DFT results

Calculations on Bi on Si's site next to interstitial H in diamond cubic Si [Fd-3m] (charge 0, C3v symmetry, local vibrational mode: the highest of 2, mainly a stretch of Si-H) with PBEsol at r2SCAN's lattice yield a harmonic wavenumber (64-site cell, one k-point) of 1665 cm-1.